First-principles data

At the DFT (r2SCAN) level, a carbon substitutional on silicon neighboring a carbon substitutional on silicon in β-silicon nitride (#176) (net spin 0 μB at charge -2 and 1 μB at charge -3, in a metastable form at charge -2) (remark: it has rearranged away from the named sites; one charge is never the lowest (negative U); such energies were too low in their lab check) shows a classical (Franck-Condon) emission energy for radiative electron capture at charge -2 of 0.10 eV, a vertical photoionization energy for electron emission from charge state -3 of 3.65 eV, a vertical emission energy for radiative capture of a hole by the defect in charge state -3 of 1.34 eV and an E_opt (vertical), hole photoionization to the valence band from charge -2 of 4.89 eV.

According to hybrid DFT (HSE06), a zirconium substitutional on aluminum neighboring the nitrogen vacancy in wurtzite aluminum nitride (charge -1, spin 1/2, about Cs symmetry, nucleus: Zr with 4 N at 2.12 to 2.86 Å, part of the defect and with the most spin) (remark: hardly checked against measurements for such a metal; much of the isotropic part may be the PAW potential's error; the isotropic part is numerically unsure by about 3 MHz; the orbital term is left out, and may be large; the isotropic part lacks core polarization) has a ⁹¹Zr isotropic hyperfine coupling constant of -12.1 MHz.

At the r2SCAN+rVV10 level, the band of the Mo-C stretch of C bonded to Mo and O (one mode per cell) at the reacting site after the step Mo(CO)6 → Mo(CO)5* + CO* on clean Al(111) surface (1.1 nm² cell) (remark: not checked against measurements; the product may have lower forms) shows an IIR per cell (E ⊥ surface) of 1.4 km/mol.

According to rev-vdW-DF2, the band of the antisymmetric deformation of CH3 bonded to In (4 modes per cell) at the reacting site after the step O-H* + InMe3 → O-InMe2* + CH4 on HfO2(-111) (monoclinic, hydroxylated, terminal OH 2.3/nm², bridging OH 2.3/nm²) (1.3 nm² cell) (remark: such values missed their lab check in r2SCAN+rVV10; the product may have lower forms) has an intensity-weighted band centre (harmonic) of 1398 cm-1.

According to DFT (r2SCAN), an In atom (bonded to 5 O at 2.07 to 2.25 Å) in amorphous In-Ga oxide (In:Ga = 3:1) (defect-free, quenched sample 7) (remark: such values missed their lab check, which had only other elements; a learned potential made the glass; the sign means little, as η is near 1) has a C_Q (e²qQ/h) of ¹¹⁵In of 195 MHz and an electric-field-gradient (EFG) asymmetry η of 0.98.

At the rev-vdW-DF2 level, SiCl4(ads) on Si-terminated t-WSi2(112) with preadsorbed Si (14.5 nm⁻²) (1.24 nm² cell) (remark: an adsorbed state may be short-lived; the search may have missed a lower arrangement of the layer) shows a maximum Cl-Si bond length within the adsorbate of 2.05 angstrom.

According to r2SCAN ΔSCF on r2SCAN+rVV10 geometries, an O atom (bonded to O, and to Ti of the surface; one of 2 alike) of intact adsorbed O2 on TiN(111) slab capped by a complete layer of NH in place of the next N plane (coverage 1.08 per nm²) (remark: its lab check passed, but had no case like this; an idealized termination; a bond of the surface opens) has an EB(O 1s) (EF = 0, calibrated to one experimental line) of 531.09 eV.

At the DD-RSH-CAM level, a bismuth substitutional on molybdenum in 2H-molybdenum diselenide (#194) (remark: not converged with the cell's size; spin-orbit coupling matters here, and is left out; a charge may not be stable; this method missed its lab check) shows a double acceptor level (-/2-) above Ev of 1.14 eV and a double acceptor level (-/2-) below Ec of 0.24 eV.

According to DFT (r2SCAN), a rhodium substitutional on nitrogen in V2N (divanadium nitride) (#162) (the lowest of the inequivalent sites) has a Rh Bader charge of -1.61 e, a Rh magnetic moment of 0 Bohr magnetons, an Ω_rel of 13.8 Å3 and a minimum Rh-V distance of 2.18 angstrom.

At the ωB97X-D3(BJ) level, the reactant complex of the gas-phase abstraction Co(tmeda)Cl2 + NH2 → Co(CH3N(CH2)CH2CH2N(CH3)CH3)Cl2 + NH3 (triplet; tmeda: tetramethylethylenediamine) (remark: spin-contaminated) shows a r(C–H) of the scissile bond of 1.10 angstrom, a C–H Mayer BO (bond cleaved in the reaction) of 0.94, a N–H distance (bond formed in the reaction) of 2.53 angstrom and a MBO of the N–H bond that forms in the reaction of 0.00.

At the DFT (r2SCAN) level, a freestanding 0.78-nm-thick (111)-oriented thin film of RuAl (ruthenium aluminide) (#221) (9 atomic layers, both faces Al-terminated, with 6.5 H atoms/nm² adsorbed in an ordered layer on the top face, 300 K, current along [10-1]) (remark: not checked against measurements) shows a σ/σ_bulk (same constant τ) of 0.309.

According to binary-encounter-Bethe (BEB) theory on G0W0 levels//ωB97X-D3(BJ), gaseous InF2I (name: difluoroiodoindium) (remark: not checked against measurements) has a total ionization cross section at an incident electron energy of 12 eV of 0.322 Å², a total ionization cross section at an incident electron energy of 15 eV of 1.52 Å², a total ionization cross section at an incident electron energy of 20 eV of 3.84 Å², a total ionization cross section at an incident electron energy of 30 eV of 6.99 Å², a total ionization cross section at an incident electron energy of 50 eV of 9.87 Å² and a total ionization cross section at an incident electron energy of 70 eV of 10.7 Å².

At the harmonic transition-state theory on RPBE//rev-vdW-DF2 level, the reaction Ni(iPr-amd)2* + H* → Ni(iPr-amd)* + HiPr-amd* on Al-terminated Ni2Al3(10-11) (HiPr-amd: N,N'-diisopropylacetamidine, iPr-amd: N,N'-diisopropylacetamidinate) (remark: the barrier may be far too high, as the path may not begin at the reactant's lowest pose) shows a lg(kf/s⁻¹) at 200 °C, site-normalised, unit coverages of -3.2, a lg(kf/s⁻¹) at 300 °C, site-normalised, unit coverages of -0.2, a lg(kf/s⁻¹) at 400 °C, site-normalised, unit coverages of 1.8 and a log10 of the site-normalized backward rate constant in s⁻¹ at unit coverages, 300 °C of -7.7.

According to rev-vdW-DF2, the elementary step Al(CH3)ClI* → Al(CH3)I* + Cl* on the Al/Cu-terminated η2-CuAl(001) surface, with cell axes ordered b < c < a has a d(Al–Cl) at the transition state for the bond being cleaved of 2.94 angstrom, an abs(ν_imag) at the TS, rigid slab of 64 cm-1, a net Bader charge of the adsorbate at the transition state of -0.54 e and a ZPE difference between transition state and initial state of -0.02 eV.

According to r2SCAN on PBEsol geometries, randomly distributed substitutional Ir on Cu sites in Cu (copper) (#225) (2.9 per 100 lattice sites) has a DOS at EF of 0.30 states/(eV atom).

According to r2SCAN+rVV10//rev-vdW-DF2, the reaction Al(CH3CH(CH2)CH3)3I* → Al(CH3CH(CH2)CH3)2I* + CH3CH(CH2)CH3* on Al/Cu-terminated θ-CuAl2(101) (remark: the same calculation in rev-vdW-DF2 missed its lab check; an earlier saddle may be higher; only an estimate, as no saddle converged) has an activation energy from the adsorbed reactant of 0.28 eV.